r²SCAN run on SrCo2In5 (Immm) finished: Sr 4d partial density of states at the Fermi level per eV per Sr atom = 0.17, Co 3d partial density of states at the Fermi level per eV per Co atom = 0.44, In 5s partial density of states at the Fermi level per eV per In atom = 0.029, In 5p partial density of states at the Fermi level per eV per In atom = 0.19
r²SCAN+rVV10 run on AgBiSe3 (Cmcm) finished: Ag 4d partial density of states at the Fermi level per eV per Ag atom = 0.036, Bi 6s partial density of states at the Fermi level per eV per Bi atom = 0.00, Bi 6p partial density of states at the Fermi level per eV per Bi atom = 0.044, Se 4p partial density of states at the Fermi level per eV per Se atom = 0.084
r²SCAN+U run on BaFe2Nb2(PO4)6 (R3) finished: NN P–O separation = 1.50 angstrom, NN Fe–O separation = 1.92 angstrom, NN Nb–O separation = 1.94 angstrom, NN Ba–O separation = 2.66 angstrom
r²SCAN run on VRu2P (Cmcm) finished: magnetic moment = 0.00 Bohr magnetons per atom
r²SCAN+U+rVV10 shifted to the HSE06 gap run on NaCdMnCl5 (C2/c) finished: direct optical absorption onset E_onset at 1 μm⁻¹ = 4.81 eV, theoretical absorption onset relative to the band gap = 0.16 eV, direct optical absorption onset E_onset at 10 μm⁻¹ = 5.56 eV, direct optical absorption coefficient α at λ = 589 nm = 0.00 per μm, ideal solar cell efficiency for a 0.5 μm thick absorber with direct absorption only = 0.0 %
r²SCAN run on Sc4AuAl12 (Im-3m) finished: unscreened intraband plasma energy = 3.31 eV, lowest volume plasmon energy Ep = 15.30 eV, quasi-static Q_LSPR (−ε1/ε2) at 633 nm = 0.16, total solar absorptance of an opaque surface = 37 %, T_vis of a 10 nm film = 17 %, average imaginary part of the interband relative permittivity (800–2500 nm) = 43
r²SCAN run on FrCuCoS2 (I-4m2) finished: average Bader volume of Fr = 36.9 Å³, average Bader volume of Cu = 13.0 Å³, average Bader volume of Co = 12.5 Å³, average Bader volume of S = 25.6 Å³
r²SCAN+rVV10 run on SrLa2InO (P4/mmm) finished: average QTAIM charge of Sr = 1.22 e, average QTAIM charge of La = 1.16 e, average QTAIM charge of In = -2.04 e, average QTAIM charge of O = -1.49 e